First-principles data

Q: What does OFR2 give for the neutral point defect V_C (site 1 of 2) in Lu4B3C4 in P2/m (44-atom supercell, referenced to the pure elements) (remark: doubtful: it includes the strain energy of another functional's geometry)?
A: The energy of formation is 1.17 eV.

Q: What does MACE-MPA-0 (machine-learned potential) give for the neutral point defect V_Sn (next to 1 Co and 8 Sn) in CoSn8 in P31m (27-site supercell, μ_Co at the Co-rich limit)?
A: The energy of formation is 0.27 eV.

Q: What does r2SCAN give for the neutral point defect Sn_Cu (next to 2 Cu, 6 Pd and 4 Sn) in cabriite (Pd2CuSn) (32-atom supercell, referenced to the pure elements)?
A: The energy of formation is 0.76 eV.

Task: estimate the r2SCAN+SOC result for the neutral point defect V_Bi in YAg9Bi2 in P-1 (36-atom supercell, referenced to the pure elements) (remark: doubtful: it includes the strain energy of another functional's geometry).
Answer: energy of formation 0.90 eV

Task: estimate the r2SCAN result for the neutral point defect V_Ir in Sr2CaLaIr in P4/mmm (30-atom supercell, referenced to the pure elements).
Answer: energy of formation 1.16 eV

Q: What does PBEsol give for the neutral point defect V_Ga (site 2 of 2) in In5Ga2P3Sb4 in Cm (42-atom supercell, referenced to the pure elements) (remark: doubtful)?
A: The energy of formation is 1.25 eV.

Task: estimate the PBEsol result for a neutral In-on-S antisite (site 2 of 2) in Sc6InS4 in P21/m (44-atom cell, from the pure elements).
Answer: energy of formation 4.43 eV

Q: What does r2SCAN+rVV10 give for the neutral point defect V_H in SrBeAsH in P4/nmm (32-atom supercell, referenced to the pure elements) (remark: doubtful: it includes the strain energy of another functional's geometry)?
A: The energy of formation is 1.62 eV.

Task: estimate the r2SCAN+D3(BJ) result for the neutral point defect V_Te (site 1 of 3) in SbGaTe3 in P-1 (30-atom supercell, referenced to the pure elements).
Answer: energy of formation 1.55 eV

Q: What does PBEsol give for the neutral point defect In_Au (next to 5 In and 3 Sb) in Au4In4Bi3Sb in Cm (36-atom supercell, referenced to the pure elements) (remark: doubtful)?
A: The energy of formation is 0.82 eV.

Task: estimate the HSE06 result for the neutral point defect Au_Ag in AuAgCuIn3 in C2/m (36-atom supercell, referenced to the pure elements) (remark: doubtful: it includes the strain energy of another functional's geometry).
Answer: energy of formation -0.33 eV

Task: estimate the optPBE-vdW result for the neutral point defect V_Sr (site 2 of 2) in BaSr3S4 in P4/mmm (32-atom supercell, referenced to the pure elements) (remark: doubtful: it includes the strain energy of another functional's geometry).
Answer: energy of formation 7.34 eV